DFT results

With PBEsol, we obtain for Mg2Ir3Zn3 in Amm2 a lowest zone-centre optic mode frequency (negative when imaginary) of 73.83 cm-1.

Calculations on Sc4Au3In in R-3m with PBEsol yield a lowest zone-centre optic mode frequency (negative when imaginary) of 24.53 cm-1.